Calculations on cubic nitrogen trifluoride in P213 with r2SCAN+rVV10 yield a density of 2.04 g/cm³, an energy above competing phases of 10 meV/atom and a cohesive energy of 2.39 eV/atom.
Calculations on triclinic CsRb3Hf4Ge3O16 in P1 with r2SCANh yield a calculated band gap of 4.65 eV.
With DFT-r2SCAN, we obtain for monoclinic Ho3O3(AsO4) in C2/m a density of 7.40 g/cm³ and an energy above competing phases of 13 meV/atom.
With r2SCAN0, we obtain for monoclinic YAM in P21/c a magnetic moment of 0.00 μB/atom.